Relaxed structures from a DFT study of Ni(CH3N(CH3)CH2CHN(CH3)CH3) adsorbed on Al-terminated NiAl(100)

They can include metastable forms and reference structures, such as a clean host or a free molecule. Learned potentials proposed many of the starting structures, and made any amorphous part.

A slab (Al48C6H15N2Ni37), relaxed in rev-vdW-DF2 with the first 48 atoms held:
108
Lattice="10.3862 0 0 -3.9947 9.5872 0 0 0 27.5" pbc="T T F"
Al 1.997 0.4 6
Al 5.992 1.198 6
Al -0.399 1.997 6
Al 3.595 2.796 6
Al 7.59 3.595 6
Al 1.198 4.394 6
Al 5.193 5.193 6
Al -1.198 5.992 6
Al 2.796 6.791 6
Al 6.791 7.59 6
Al 0.399 8.389 6
Al 4.394 9.188 6
Ni 0 0 7.44
Ni 3.995 0.799 7.44
Ni 7.989 1.598 7.44
Ni 1.598 2.397 7.44
Ni 5.593 3.196 7.44
Ni -0.799 3.995 7.44
Ni 3.196 4.794 7.44
Ni 7.19 5.593 7.44
Ni 0.799 6.392 7.44
Ni 4.794 7.19 7.44
Ni -1.598 7.989 7.44
Ni 2.397 8.788 7.44
Al 1.997 0.4 8.881
Al 5.992 1.198 8.881
Al -0.399 1.997 8.881
Al 3.595 2.796 8.881
Al 7.59 3.595 8.881
Al 1.198 4.394 8.881
Al 5.193 5.193 8.881
Al -1.198 5.992 8.881
Al 2.796 6.791 8.881
Al 6.791 7.59 8.881
Al 0.399 8.389 8.881
Al 4.394 9.188 8.881
Ni 0 0 10.321
Ni 3.995 0.799 10.321
Ni 7.989 1.598 10.321
Ni 1.598 2.397 10.321
Ni 5.593 3.196 10.321
Ni -0.799 3.995 10.321
Ni 3.196 4.794 10.321
Ni 7.19 5.593 10.321
Ni 0.799 6.392 10.321
Ni 4.794 7.19 10.321
Ni -1.598 7.989 10.321
Ni 2.397 8.788 10.321
Al 6.801 7.59 11.724
Al 4.397 9.192 11.747
Al 1.994 0.421 11.774
Al 5.979 1.207 11.765
Al -0.401 2.009 11.778
Al 3.578 2.811 11.789
Al 7.606 3.587 11.771
Al 1.197 4.413 11.807
Al 5.166 5.181 11.764
Al -1.161 5.977 11.777
Al 2.785 6.767 11.78
Al 0.407 8.371 11.79
Ni 7.185 5.595 13.125
Ni -1.618 7.982 13.144
Ni 3.982 0.813 13.231
Ni 7.965 1.573 13.204
Ni 5.59 3.207 13.231
Ni 4.852 7.202 13.154
Ni 2.417 8.796 13.173
Ni 6.393 9.55 13.191
Ni 1.572 2.43 13.287
Ni -0.785 4.009 13.347
Ni 3.17 4.776 13.38
Ni 0.821 6.391 13.436
Al 1.947 0.34 14.643
Al 6.035 1.18 14.642
Al -0.442 1.929 14.592
Al 7.561 3.602 14.618
Al 5.251 5.228 14.611
Al -1.285 6.04 14.604
Al 2.899 6.871 14.569
Al 6.806 7.567 14.62
Al 4.414 9.171 14.628
Al 3.605 2.816 14.681
Al 0.385 8.404 14.68
Al 1.193 4.371 14.753
Ni 3.982 0.824 15.809
C 3.382 2.619 16.931
N 1.377 4.233 16.92
H 1.262 2.144 16.973
H 3.179 5.376 17.044
H -0.606 3.495 17.156
H 4.045 3.464 17.179
H -0.448 5.271 17.245
H 1.671 6.299 17.267
C 1.949 2.918 17.364
C 0.021 4.318 17.529
C 2.176 5.348 17.49
H 5.878 2.265 17.635
N 3.947 1.411 17.654
H 2.122 0.414 18.078
C 5.224 1.716 18.323
H 1.867 2.918 18.47
C 3.069 0.663 18.57
H 5.72 0.775 18.598
H 0.103 4.258 18.629
H 2.258 5.224 18.585
H -0.418 9.308 18.819
H 5.047 2.322 19.234
H 2.881 1.223 19.507

A slab (Al48C6H15N2Ni37), relaxed in rev-vdW-DF2 with the first 48 atoms held:
108
Lattice="10.3862 0 0 -3.9947 9.5872 0 0 0 27.5" pbc="T T F"
Al 1.997 0.4 6
Al 5.992 1.198 6
Al -0.399 1.997 6
Al 3.595 2.796 6
Al 7.59 3.595 6
Al 1.198 4.394 6
Al 5.193 5.193 6
Al -1.198 5.992 6
Al 2.796 6.791 6
Al 6.791 7.59 6
Al 0.399 8.389 6
Al 4.394 9.188 6
Ni 0 0 7.44
Ni 3.995 0.799 7.44
Ni 7.989 1.598 7.44
Ni 1.598 2.397 7.44
Ni 5.593 3.196 7.44
Ni -0.799 3.995 7.44
Ni 3.196 4.794 7.44
Ni 7.19 5.593 7.44
Ni 0.799 6.392 7.44
Ni 4.794 7.19 7.44
Ni -1.598 7.989 7.44
Ni 2.397 8.788 7.44
Al 1.997 0.4 8.881
Al 5.992 1.198 8.881
Al -0.399 1.997 8.881
Al 3.595 2.796 8.881
Al 7.59 3.595 8.881
Al 1.198 4.394 8.881
Al 5.193 5.193 8.881
Al -1.198 5.992 8.881
Al 2.796 6.791 8.881
Al 6.791 7.59 8.881
Al 0.399 8.389 8.881
Al 4.394 9.188 8.881
Ni 0 0 10.321
Ni 3.995 0.799 10.321
Ni 7.989 1.598 10.321
Ni 1.598 2.397 10.321
Ni 5.593 3.196 10.321
Ni -0.799 3.995 10.321
Ni 3.196 4.794 10.321
Ni 7.19 5.593 10.321
Ni 0.799 6.392 10.321
Ni 4.794 7.19 10.321
Ni -1.598 7.989 10.321
Ni 2.397 8.788 10.321
Al -1.181 6.009 11.746
Al 6.788 7.606 11.717
Al 2.014 0.416 11.776
Al 5.996 1.194 11.785
Al -0.406 2.003 11.782
Al 3.598 2.786 11.794
Al 7.567 3.588 11.757
Al 1.219 4.382 11.783
Al 5.179 5.167 11.771
Al 2.794 6.778 11.787
Al 0.411 8.384 11.768
Al 4.371 9.208 11.773
Ni 7.197 5.669 13.135
Ni 4.82 7.198 13.142
Ni -0.824 4.033 13.172
Ni 0.815 6.34 13.24
Ni -1.647 8.01 13.184
Ni 6.396 9.569 13.152
Ni 4.025 0.789 13.289
Ni 7.977 1.62 13.319
Ni 1.625 2.388 13.264
Ni 5.537 3.15 13.309
Ni 3.219 4.728 13.34
Ni 2.404 8.787 13.327
Al 7.578 3.702 14.523
Al 0.345 8.329 14.541
Al -0.441 1.983 14.636
Al 5.244 5.245 14.595
Al -1.227 6.018 14.609
Al 2.848 6.774 14.622
Al 6.775 7.603 14.621
Al 4.453 9.152 14.623
Al 1.954 0.361 14.688
Al 6.018 1.195 14.697
Al 1.146 4.405 14.676
Al 3.637 2.716 14.829
Ni 1.486 2.417 15.874
N 5.674 1.482 16.748
C 4.408 2.372 16.781
H 6.962 3.155 17.018
H 0.684 9.187 16.973
H 4.788 3.365 17.075
H 2.444 9.164 17.229
C 5.522 0.156 17.409
H 7.707 1.566 17.367
C 6.787 2.162 17.462
H 2.984 4.556 17.493
H 3.156 0.84 17.676
C 3.414 1.895 17.842
N 2.125 2.63 17.773
C 2.307 4.041 18.186
H 1.336 4.552 18.154
H 0.999 0.945 18.375
H 5.366 0.269 18.494
H 6.525 2.288 18.528
H 0.19 2.52 18.605
C 1.148 1.989 18.68
H 3.812 1.994 18.879
H 2.717 4.087 19.215
H 1.504 2.026 19.729

A slab (Al48C6H15N2Ni37), relaxed in rev-vdW-DF2 with the first 48 atoms held:
108
Lattice="10.3862 0 0 -3.9947 9.5872 0 0 0 27.5" pbc="T T F"
Al 1.997 0.4 6
Al 5.992 1.198 6
Al -0.399 1.997 6
Al 3.595 2.796 6
Al 7.59 3.595 6
Al 1.198 4.394 6
Al 5.193 5.193 6
Al -1.198 5.992 6
Al 2.796 6.791 6
Al 6.791 7.59 6
Al 0.399 8.389 6
Al 4.394 9.188 6
Ni 0 0 7.44
Ni 3.995 0.799 7.44
Ni 7.989 1.598 7.44
Ni 1.598 2.397 7.44
Ni 5.593 3.196 7.44
Ni -0.799 3.995 7.44
Ni 3.196 4.794 7.44
Ni 7.19 5.593 7.44
Ni 0.799 6.392 7.44
Ni 4.794 7.19 7.44
Ni -1.598 7.989 7.44
Ni 2.397 8.788 7.44
Al 1.997 0.4 8.881
Al 5.992 1.198 8.881
Al -0.399 1.997 8.881
Al 3.595 2.796 8.881
Al 7.59 3.595 8.881
Al 1.198 4.394 8.881
Al 5.193 5.193 8.881
Al -1.198 5.992 8.881
Al 2.796 6.791 8.881
Al 6.791 7.59 8.881
Al 0.399 8.389 8.881
Al 4.394 9.188 8.881
Ni 0 0 10.321
Ni 3.995 0.799 10.321
Ni 7.989 1.598 10.321
Ni 1.598 2.397 10.321
Ni 5.593 3.196 10.321
Ni -0.799 3.995 10.321
Ni 3.196 4.794 10.321
Ni 7.19 5.593 10.321
Ni 0.799 6.392 10.321
Ni 4.794 7.19 10.321
Ni -1.598 7.989 10.321
Ni 2.397 8.788 10.321
Al 6.005 1.21 11.749
Al 3.59 2.804 11.724
Al 1.989 0.378 11.763
Al -0.411 1.996 11.781
Al 7.597 3.592 11.776
Al 1.169 4.408 11.772
Al 5.204 5.207 11.775
Al -1.192 5.988 11.783
Al 2.795 6.794 11.786
Al 6.797 7.585 11.791
Al 0.392 8.38 11.751
Al 4.415 9.183 11.78
Ni 3.176 4.761 13.144
Ni 3.995 0.86 13.151
Ni 7.991 1.562 13.242
Ni 1.601 2.393 13.152
Ni 5.545 3.2 13.193
Ni 2.41 8.82 13.178
Ni -0.799 4.007 13.331
Ni 7.218 5.594 13.264
Ni 0.795 6.396 13.33
Ni 4.834 7.202 13.275
Ni -1.617 7.95 13.294
Ni -3.978 9.565 13.293
Al 0.423 8.485 14.495
Al 2.028 0.441 14.592
Al 5.969 1.216 14.618
Al -0.376 1.991 14.63
Al 3.568 2.798 14.621
Al 7.532 3.56 14.58
Al 1.252 4.35 14.637
Al 5.124 5.157 14.636
Al -1.177 5.999 14.708
Al 2.766 6.769 14.652
Al 4.372 9.211 14.704
Al 6.843 7.575 14.777
Ni 4.691 7.19 15.895
H 6.868 5.802 16.608
C 7.378 6.777 16.663
N -1.545 6.378 16.761
H -0.936 8.41 16.853
H 8.45 4.331 17.175
H 0.352 7.212 17.219
C -0.714 7.455 17.351
H -0.301 4.891 17.626
C -1.366 5.167 17.607
N 5.305 7.305 17.847
H -3.424 8.605 17.784
C 6.787 7.519 17.861
H 5.505 5.199 18.056
H 4.854 9.361 18.05
H 3.889 5.84 18.411
H -0.927 7.557 18.43
C 4.964 6.031 18.523
H 3.541 8.252 18.518
H -1.716 5.362 18.635
C 4.626 8.413 18.553
H 7.18 7.187 18.848
H 5.224 6.086 19.599
H 4.955 8.46 19.611
